First-principles data

- W$_{3}$TaTi$_{2}$ (Cmmm): DFT-r2SCAN volume 16.2 Å³ per atom
- Sr4Zn (I4/m): DFT-r2SCAN volume 44.7 Å³ per atom
- Ir$_{7}$NiTa$_{4}$ (C2/m): PET-OMat-S (machine-learned potential) volume 15.3 Å³ per atom
- Pt$_{2}$Br$_{5}$ClI$_{2}$ (Cm): HSE06+D3(BJ) volume 26.5 Å³ per atom
- RbCl$_{2}$F (P4/mmm), +1% uniaxial deformation along [100]: vdW-DF-C09 volume 25.9 Å³ per atom
- CoCu8 (I4/mmm): DFT-r2SCAN volume 11.5 Å³ per atom
- KMgTlF4 (I4mm): SevenNet-l3i5 (machine-learned potential) volume 16.3 Å³ per atom
- AuKCsCl (R3m): PET-MAD-S 1.6 (machine-learned potential) volume 38.8 Å³ per atom